Simulation summary

Crystal, System, Method, Si–O distance to the leaving group [Å]
first intermediate in the aqueous cleavage of the Si-O bond of Si(OH)F2-OSi(OH)3 (a cluster model of SiO2) by two HF, "3 further explicit waters, etchant at 1 mol/L, its parts already together, associative path; at this point: adduct", B3LYP-D4/C-PCM, 1.656
first intermediate in the aqueous cleavage of the Si-O bond of Si(CH2CH2CF3)(OH)2-OSiH3 (a cluster model of a low-k film or a silane's monolayer) by water (helped by H3PO4), "3 further explicit waters, etchant at 1 mol/L, associative path; at this point: adduct", B3LYP-D4/C-PCM, 1.765